r²SCAN predicts that Sc3Ge5 (Fdd2, no. 43) has an absorptive part ε_2 of the interband dielectric function averaged from 800 to 2500 nm of 42.
r²SCAN predicts that Sc3AuGa5 (P-62m, no. 189) has an absorptive part ε_2 of the interband dielectric function averaged from 800 to 2500 nm of 22.
r2SCAN+rVV10 gives Li6ZnI8 (Fm-3m, no. 225) a closest Zn–I contact distance of 2.87 Å and a closest Li–I contact distance of 2.96 Å.
r²SCAN predicts that TiMnRuIr (F-43m, no. 216) has an average QTAIM charge of Ti of 1.55 e, an average QTAIM charge of Mn of 0.79 e, an average QTAIM charge of Ru of -0.79 e and an average QTAIM charge of Ir of -1.54 e.